cubic PdNi3 (Pm-3m), fixed PdPt3 cell; PET-OMat-S (machine-learned potential); bulk modulus: 25 GPa
orthorhombic AlGa3N2As2 (Cmm2), fixed Ga3AlN2P2 cell; PBEsol; mean distance to the nearest neighbour: 2.058 Å; mean distance from the As site to its 4 nearest neighbours: 2.327 Å
monoclinic Al2In3Sb5 (C2), fixed Ga3Al2Sb5 cell; HSE06@PBE; calculated band gap: 1.52 eV
rhombohedral ZnMg3Si2O8 (R-3m); PBEsol+D3(BJ); hole mass (harmonic mean over directions): 1.364 m_e
Sr2TiSnO6 (P4/mmm), P4/mmm order with 33% unlike pairs; PBE (remark: doubtful: it includes the strain energy of another functional's geometry); energy relative to the Fm-3m order: 10.88 meV/atom
tetragonal GeSiO4 (P-421m); PBEsol; lattice constant a: 4.305 Å; lattice constant c: 5.581 Å; density: 5.289 g/cm³; mean distance to the nearest neighbour: 1.795 Å
ilmenite-type zinc metasilicate (R-3); HSE06@PBE; calculated band gap: 5.47 eV
Ba4BiAsSb2O12 (I4/mmm), -1% uniaxial strain along [001]; PBEsol; lattice constant a: 5.917 Å; lattice constant c: 16.73 Å; density: 7.192 g/cm³; mean distance to the nearest neighbour: 2.180 Å; shortest distance from Ba to its first shell of neighbours: 2.935 Å; longest distance from Ba to its first shell of neighbours: 2.989 Å
rhombohedral InBBi2 (R3m), fixed InBSb2 cell; LDA; density of states within about 0.2 eV of the Fermi level: 0.238 states/eV per atom; mean Fermi velocity: 5.196 10⁵ m/s
trigonal Cd4SSe2Te (P3m1), -1% isotropic strain within the (0001) plane; TASK; calculated smallest direct gap: 1.302 eV
trigonal Al4Se3S (P3m1), +1.6% isotropic strain within the (0001) plane; GW (G0W0@PBE); calculated smallest direct gap: 2.957 eV
tetragonal Cr3Nb3C4 (P4mm), at p = 2.5 GPa; r²SCAN; volume: 11.9 Å³/atom